DFT results

orthorhombic barium silver uranium sulfide Ba2AgUS5 in Cmc21 by r2SCAN+rVV10 → nearest-neighbour Ag–S distance 2.45 Å, nearest-neighbour U–S distance 2.53 Å, nearest-neighbour Ba–S distance 3.02 Å
monoclinic AgTeO3 in P21/c by hybrid DFT (HSE06) → calculated minimum vertical gap between the valence and conduction bands 3.18 eV, bandgap calculated with spin–orbit coupling (SOC) 3.00 eV, calculated smallest same-k valence-to-conduction gap with SOC 3.15 eV
orthorhombic praseodymium gold phosphide Pr2AuP3 in Pnma by DFT (r2SCAN) → mean Pr Bader volume 20.1 Å3, mean Au Bader volume 22.9 Å3, mean P Bader volume 23.8 Å3
Ba2CePaO6 in Fm-3m by DFT (r2SCAN) → ∂E_g/∂p -12.5 meV/GPa, calculated change in band gap per unit volumetric strain 1.43 eV, calculated volume deformation potential of the minimum direct band gap 1.37 eV, d ln μ/d ln V of the magnetic moment μ -0.07, incompressibility K 114 GPa